Simulation summary

| formula | space group | theory | result |
|---|---|---|---|
| LaTaON2 | Fmmm | r²SCAN | m*_DOS (electrons) 0.83 m_0; N_C (300 K) 1.9e+19 per cm³; splitting between the lowest and second-lowest conduction bands 0.16 eV; hole effective mass m_h* 1.1 m_0; effective hole mass for density of states calculations 2.0 m_0; effective density of states at the valence band edge at room temperature 7.3e+19 per cm³ |
| C15H16N2 | P-1, #2 | r²SCAN+rVV10 | m*_DOS (electrons) 2.9 m_0; N_C (300 K) 1.2e+20 per cm³; splitting between the lowest and second-lowest conduction bands 0.09 eV; hole effective mass m_h* 3.6 m_0; effective hole mass for density of states calculations 4.1 m_0; effective density of states at the valence band edge at room temperature 2.1e+20 per cm³ |
| NaSrYBr6 | P-31c | r²SCAN+rVV10 | m*_DOS (electrons) 6.0 m_0; N_C (300 K) 3.7e+20 per cm³; splitting between the lowest and second-lowest conduction bands 0.00 eV; hole effective mass m_h* 1.9 m_0; effective hole mass for density of states calculations 2.3 m_0; effective density of states at the valence band edge at room temperature 8.8e+19 per cm³ |
| CuK2F5 | P4/mmm, #123 | r²SCAN | m*_DOS (electrons) 11 m_0; N_C (300 K) 9.4e+20 per cm³; separation between the lowest conduction band and the next one of the same spin 0.69 eV; hole effective mass m_h* 48 m_0; effective hole mass for density of states calculations 25 m_0; effective density of states at the valence band edge at room temperature 3.1e+21 per cm³ |
| Hg3TeO6 | Ia-3, #206 | r²SCAN | m*_DOS (electrons) 0.66 m_0; N_C (300 K) 1.3e+19 per cm³; splitting between the lowest and second-lowest conduction bands 1.34 eV; hole effective mass m_h* 2.4 m_0; effective hole mass for density of states calculations 3.6 m_0; effective density of states at the valence band edge at room temperature 1.7e+20 per cm³ |
| Tl4ScBr7 | C2/m | r²SCAN+rVV10 | m*_DOS (electrons) 5.4 m_0; N_C (300 K) 3.2e+20 per cm³; splitting between the lowest and second-lowest conduction bands 0.02 eV; hole effective mass m_h* 1.3 m_0; effective hole mass for density of states calculations 2.0 m_0; effective density of states at the valence band edge at room temperature 6.9e+19 per cm³ |
| YFeTeO6 | P-31c | r²SCAN+U | m*_DOS (electrons) 14 m_0; N_C (300 K) 1.3e+21 per cm³; separation between the lowest conduction band and the next one of the same spin 0.00 eV; hole effective mass m_h* 8.7 m_0; effective hole mass for density of states calculations 13 m_0; effective density of states at the valence band edge at room temperature 1.1e+21 per cm³ |
| LiNaCs2Se2 | Ibam, #72 | r²SCAN+rVV10 | m*_DOS (electrons) 0.94 m_0; N_C (300 K) 2.3e+19 per cm³; splitting between the lowest and second-lowest conduction bands 0.10 eV; hole effective mass m_h* 1.7 m_0; effective hole mass for density of states calculations 2.6 m_0; effective density of states at the valence band edge at room temperature 1.1e+20 per cm³ |
| GdSbTe3 | R3m, #160 | r²SCAN+rVV10 | m*_DOS (electrons) 1.8 m_0; N_C (300 K) 6.2e+19 per cm³; separation between the lowest conduction band and the next one of the same spin 0.13 eV; hole effective mass m_h* 0.59 m_0; effective hole mass for density of states calculations 1.2 m_0; effective density of states at the valence band edge at room temperature 3.4e+19 per cm³ |
| TlKBr2 | P4/mmm, #123 | r²SCAN+rVV10 | m*_DOS (electrons) 0.66 m_0; N_C (300 K) 1.3e+19 per cm³; splitting between the lowest and second-lowest conduction bands 0.50 eV; hole effective mass m_h* 0.41 m_0; effective hole mass for density of states calculations 0.62 m_0; effective density of states at the valence band edge at room temperature 1.2e+19 per cm³ |
| strontium bismuth niobate (SrBi2Nb2O9) | Cmc2_1, #36 | r²SCAN | m*_DOS (electrons) 2.0 m_0; N_C (300 K) 7.2e+19 per cm³; splitting between the lowest and second-lowest conduction bands 0.02 eV; hole effective mass m_h* 3.8 m_0; effective hole mass for density of states calculations 4.0 m_0; effective density of states at the valence band edge at room temperature 2e+20 per cm³ |
| Ba3GeO5 | I4/mcm, #140 | r²SCAN | m*_DOS (electrons) 0.46 m_0; N_C (300 K) 7.8e+18 per cm³; splitting between the lowest and second-lowest conduction bands 0.54 eV; hole effective mass m_h* 1.4 m_0; effective hole mass for density of states calculations 7.2 m_0; effective density of states at the valence band edge at room temperature 4.9e+20 per cm³ |
| Rb3Na2ReO6 | C2/m | r²SCAN | m*_DOS (electrons) 4.4 m_0; N_C (300 K) 2.3e+20 per cm³; splitting between the lowest and second-lowest conduction bands 0.23 eV; hole effective mass m_h* 6.1 m_0; effective hole mass for density of states calculations 12 m_0; effective density of states at the valence band edge at room temperature 1e+21 per cm³ |
| C23H12OS2 | C2, #5 | r²SCAN+rVV10 | m*_DOS (electrons) 5.1 m_0; N_C (300 K) 2.8e+20 per cm³; splitting between the lowest and second-lowest conduction bands 0.00 eV; hole effective mass m_h* 13 m_0; effective hole mass for density of states calculations 12 m_0; effective density of states at the valence band edge at room temperature 9.8e+20 per cm³ |
| K2NiN4O12 | Cc, #9 | r²SCAN+U | m*_DOS (electrons) 8.2 m_0; N_C (300 K) 5.9e+20 per cm³; separation between the lowest conduction band and the next one of the same spin 0.00 eV; ΔE from CBM to opposite-spin CBM 0.01 eV; effective hole mass for density of states calculations 16 m_0; effective density of states at the valence band edge at room temperature 1.6e+21 per cm³ |
| orthorhombic lanthanum ferrite | Pnma, #62 | r²SCAN+U | m*_DOS (electrons) 13 m_0; N_C (300 K) 1.2e+21 per cm³; separation between the lowest conduction band and the next one of the same spin 0.00 eV; hole effective mass m_h* 1.2 m_0; effective hole mass for density of states calculations 1.6 m_0; effective density of states at the valence band edge at room temperature 5e+19 per cm³ |
| Mn2Sb2O7 | P3121 | r²SCAN+U | m*_DOS (electrons) 0.19 m_0; N_C (300 K) 2.1e+18 per cm³; separation between the lowest conduction band and the next one of the same spin 0.64 eV; ΔE from CBM to opposite-spin CBM 0.08 eV; hole effective mass m_h* 4.6 m_0; effective hole mass for density of states calculations 4.5 m_0 |
| SmPmTl2Se4 | P2/m, #10 | r²SCAN+rVV10 | m*_DOS (electrons) 1.9 m_0; N_C (300 K) 6.3e+19 per cm³; splitting between the lowest and second-lowest conduction bands 0.02 eV; hole effective mass m_h* 0.28 m_0; effective hole mass for density of states calculations 0.29 m_0; effective density of states at the valence band edge at room temperature 4e+18 per cm³ |
| KLuTe2 | P63/mmc | r²SCAN+rVV10 | m*_DOS (electrons) 1.3 m_0; N_C (300 K) 3.7e+19 per cm³; splitting between the lowest and second-lowest conduction bands 0.18 eV; hole effective mass m_h* 0.56 m_0; effective hole mass for density of states calculations 1.5 m_0; effective density of states at the valence band edge at room temperature 4.4e+19 per cm³ |
| AuRbI2 | R-3m, #166 | r²SCAN+rVV10 | m*_DOS (electrons) 0.58 m_0; N_C (300 K) 1.1e+19 per cm³; splitting between the lowest and second-lowest conduction bands 2.02 eV; hole effective mass m_h* 1.9 m_0; effective hole mass for density of states calculations 3.8 m_0; effective density of states at the valence band edge at room temperature 1.9e+20 per cm³ |
| Cu4PbP10 | R3m | r²SCAN | m*_DOS (electrons) 0.24 m_0; N_C (300 K) 2.9e+18 per cm³; splitting between the lowest and second-lowest conduction bands 0.93 eV; hole effective mass m_h* 0.60 m_0; effective hole mass for density of states calculations 0.56 m_0; effective density of states at the valence band edge at room temperature 1e+19 per cm³ |
| TlPbBiS3 | P21/m | r²SCAN+rVV10 | m*_DOS (electrons) 0.41 m_0; N_C (300 K) 6.5e+18 per cm³; splitting between the lowest and second-lowest conduction bands 0.00 eV; hole effective mass m_h* 0.35 m_0; effective hole mass for density of states calculations 0.43 m_0; effective density of states at the valence band edge at room temperature 7e+18 per cm³ |
| NaGaThCl6 | P42nm | r²SCAN+rVV10 | m*_DOS (electrons) 27 m_0; N_C (300 K) 3.5e+21 per cm³; splitting between the lowest and second-lowest conduction bands 0.00 eV; hole effective mass m_h* 2.9 m_0; effective hole mass for density of states calculations 9.0 m_0; effective density of states at the valence band edge at room temperature 6.7e+20 per cm³ |
| Bi2AgCs5 | R-3m, #166 | r²SCAN+rVV10 | m*_DOS (electrons) 0.19 m_0; N_C (300 K) 2.1e+18 per cm³; splitting between the lowest and second-lowest conduction bands 0.78 eV; hole effective mass m_h* 0.99 m_0; effective hole mass for density of states calculations 2.0 m_0; effective density of states at the valence band edge at room temperature 7.4e+19 per cm³ |